First-principles data

We ran transition-state theory on r2SCAN+rVV10 on MoF6 adsorbed on a full inhibitor layer of trimethoxy(propyl)silane (bound by Si(nPr)(OMe)3 → SiC5H13O2* + CH2O* + ½ H2; 2.0 per nm²) on W(110) (clean surface) (1.48 nm² cell) (remark: not checked against measurements; the adsorbed precursor is ionized, so this holds only at about one per cell; with estimated vibrations) and found that its Arrhenius activation energy E_a,des for desorption of the intact molecule, T = 400 °C is 2.14 eV, its log10 of the frequency factor for molecular desorption in s⁻¹ at 400 °C is 15.3, its log10 of the molecular desorption rate constant in s⁻¹ at 250 °C is -5.3, its log10 of the molecular desorption rate constant in s⁻¹ at 400 °C is -0.7 and its log10 of the molecular desorption rate constant in s⁻¹ at 550 °C is 2.2. We ran transition-state theory on HSE06-D3(BJ)//r2SCAN+rVV10 on dicobalt hexacarbonyl tert-butylacetylene adsorbed on a-SiO2 (4.1 OH/nm²) (1.45 nm² cell) (remark: not checked against measurements; one patch of a glass that a learned potential made; the slab has a lower form) and found that its Arrhenius activation energy E_a,des for desorption of the intact molecule, T = 250 °C is 1.05 eV, its log10 of the molecular desorption rate constant in s⁻¹ at 150 °C is 7.0, its log10 of the molecular desorption rate constant in s⁻¹ at 250 °C is 9.4, its log10 of the molecular desorption rate constant in s⁻¹ at 350 °C is 11.0 and its log10 of the molecular desorption rate constant in s⁻¹ at 450 °C is 12.1. When tricarbonyl(trimethylenemethane)ruthenium adsorbed on a full inhibitor layer of C6H6 (bound by C6H6 → C6H6*; 2.5 per nm²), less one molecule per cell, on bare Ru(0001) (1.57 nm² cell) is calculated with transition-state theory on rev-vdW-DF2//r2SCAN+rVV10 (remark: not checked against measurements; with estimated vibrations), the Arrhenius activation energy E_a,des for desorption of the intact molecule, T = 250 °C is 3.52 eV, the log10 of the molecular desorption rate constant in s⁻¹ at 150 °C is -23.7, the log10 of the molecular desorption rate constant in s⁻¹ at 250 °C is -15.7 and the log10 of the molecular desorption rate constant in s⁻¹ at 350 °C is -10.3. We ran transition-state theory on HSE06-D3(BJ)//r2SCAN+rVV10 on (benzene)(1,3-cyclohexadiene)ruthenium adsorbed on a full inhibitor layer of acetic acid (bound by AcOH + NH2* → C2H3O2* + NH3; 4.3 per nm²), less one molecule per cell, on amorphous Si3N4 with 4.3×10¹⁴ cm⁻² NH2 and 4.3×10¹⁴ cm⁻² NH (1.16 nm² cell) (remark: not checked against measurements; one patch of a glass that a learned potential made; the slab has a lower form; with estimated vibrations) and found that its Arrhenius activation energy E_a,des for desorption of the intact molecule, T = 250 °C is 0.73 eV, its log10 of the molecular desorption rate constant in s⁻¹ at 150 °C is 9.2, its log10 of the molecular desorption rate constant in s⁻¹ at 250 °C is 10.9 and its log10 of the molecular desorption rate constant in s⁻¹ at 350 °C is 12.0. We ran transition-state theory on HSE06-D3(BJ)//r2SCAN+rVV10 on Mo(CO)6 adsorbed on a full inhibitor layer of 2,2,6,6-tetramethyl-3,5-heptanedione (enol) (bound by Hthd + OH* → C11H19O2* + H2O; 1.8 per nm²), less one molecule per cell, on a-Al2O3 (7.2 OH/nm²) (1.11 nm² cell) (remark: not checked against measurements; one patch of a glass that a learned potential made; the slab has a lower form; with estimated vibrations) and found that its Arrhenius activation energy E_a,des for desorption of the intact molecule, T = 250 °C is 0.67 eV, its log10 of the molecular desorption rate constant in s⁻¹ at 150 °C is 8.4, its log10 of the molecular desorption rate constant in s⁻¹ at 250 °C is 10.0 and its log10 of the molecular desorption rate constant in s⁻¹ at 350 °C is 11.0. We ran transition-state theory on r2SCAN+rVV10 on acetic acid adsorbed on Cu(111) (clean surface) (0.88 nm² cell) and found that its Arrhenius activation energy E_a,des for desorption of the intact molecule, T = 250 °C is 0.59 eV, its log10 of the frequency factor for molecular desorption in s⁻¹ at 250 °C is 16.1, its log10 of the molecular desorption rate constant in s⁻¹ at 150 °C is 9.0, its log10 of the molecular desorption rate constant in s⁻¹ at 250 °C is 10.4, its log10 of the molecular desorption rate constant in s⁻¹ at 350 °C is 11.3 and its log10 of the molecular desorption rate constant in s⁻¹ at 450 °C is 11.9. We ran transition-state theory on rev-vdW-DF2//r2SCAN+rVV10 on MoCl5 adsorbed on a full inhibitor layer of pyridine (bound by pyridine → C5H4N* + ½ H2; 4.6 per nm²) on Mo(110) (clean surface) (1.54 nm² cell) (remark: not checked against measurements; each molecule is taken to wait as the bound ion; the adsorbed precursor is ionized, so this holds only at about one per cell; with estimated vibrations) and found that its Arrhenius activation energy E_a,des for desorption of the intact molecule, T = 400 °C is 1.87 eV, its log10 of the molecular desorption rate constant in s⁻¹ at 250 °C is -1.2, its log10 of the molecular desorption rate constant in s⁻¹ at 400 °C is 2.8 and its log10 of the molecular desorption rate constant in s⁻¹ at 550 °C is 5.4.